Computed values

We ran HSE06 on the (001) surface of SrCuBiS3 [P21/m] (8.4 Å film) and found that its computed E_gap is 2.52 eV.
We ran HSE06 on a tetragonal HfZn3Zr2(110) slab [P4/mmm] (4.6 Å thick layer) and found that its computed E_gap is 0.00 eV.
When a rhombohedral NiRuSi2Ta2(11-20) slab [R3m] (6.1 Å thick layer) is calculated with r2SCAN, the computed E_gap is 0.00 eV.
We ran LDA on tetragonal AlAu [P4/nmm] and found that its computed E_gap is 0.00 eV. Experiment gives AlAu (monoclinic B31, P21/m) a band gap of 0 eV (metallic, no gap).
We ran PBEsol on the (110) surface of Pt3Zn2 [P4/mmm] (4.0 Å film) and found that its computed E_gap is 0.00 eV.
We ran HSE06 on tetragonal GdOs2Si2 [I4/mmm] and found that its computed E_gap is 0.00 eV.
We ran HSE12 on a cubic BiIrTe(001) slab [P2_13] (6.5 Å thick layer) and found that its computed E_gap is 0.94 eV.
We ran HSE12 on monoclinic Ge4Ta3Zr2 [P2_1/c] and found that its computed E_gap is 0.00 eV.